Computed values

Task: estimate the PBEsol ΔSCF on r2SCAN+rVV10 geometries result for an F atom (bonded to Zn of the surface; accepting 2 H bonds from O) of reacted NF3 (split into NO (with O from the slab, on O) and 3 × F (on Zn)) on hydroxyl-terminated wurtzite ZnO(0001) with bridging OH at a surface density of 5.6 nm⁻² (surface coverage 0.92 nm⁻²) (remark: its lab check passed, but had no case like this; the slab has an unscreened polarization field; the slab's own field lowers the top's lines by roughly 0.2 eV against the substrate's; other products may be lower).
Answer: F 1s core-level binding energy (CLBE, from the surface's pre-adsorption vacuum level, aligned to one measured peak) 687.70 eV

Task: estimate the r2SCAN ΔSCF on r2SCAN+rVV10 geometries result for an F atom (bonded to Ti; accepting an H bond from O; one of 2 alike) of intact adsorbed TiF4 on hydroxylated (-111) surface of monoclinic HfO2 with 2.3 terminal and 2.3 bridging OH groups per nm² (surface coverage 0.76 nm⁻²) (remark: its lab check passed, but had no case like this).
Answer: F 1s core-level binding energy (CLBE, from the surface's pre-adsorption vacuum level, aligned to one measured peak) 689.79 eV

Q: What does HSE06 ΔSCF on r2SCAN+rVV10 geometries give for an F atom (bonded to C; F-C 1.33 Å) of intact adsorbed octafluorocyclobutane on clean AlN(10-10) (surface coverage 1.08 nm⁻²) (remark: its lab check passed, but had no case like this; less sure, as electrons probably drifted into a level that the hole pulls down)?
A: The F 1s core-level binding energy (CLBE, from the surface's pre-adsorption vacuum level, aligned to one measured peak) is 694.33 eV.

Task: estimate the PBEsol ΔSCF on r2SCAN+rVV10 geometries result for an F atom (in C5H2F6O2; bonded to C; F-C 1.33 Å; one of 3 alike) of reacted hexafluoroacetylacetone (enol) (inserted into a surface Si-Si bond) on Si(100)-(2×1) with the dangling bond of every dimer atom saturated by one F (surface coverage 0.85 nm⁻²) (remark: its lab check passed, but had no case like this; other products may be lower).
Answer: F 1s core-level binding energy (CLBE, from the surface's pre-adsorption vacuum level, aligned to one measured peak) 693.64 eV